Calculated properties

ordered Sc0.125Al0.875N (No. 8), lanthanum at the aluminum position (La_Al), an ordered alloy, on the 2a site with 4 N neighbours at a mean 1.91 Å
functional: DD-RSH-CAM
La–N nearest-neighbour bond length for charge +2: 2.24 Å
La dopant offset from the lattice site at q = +2: 0.13 Å
La–N nearest-neighbour bond length for charge +1: 2.27 Å
La dopant offset from the lattice site at q = +1: 0.14 Å
La–N nearest-neighbour bond length for charge 0: 2.29 Å
La dopant offset from the lattice site at q = 0: 0.03 Å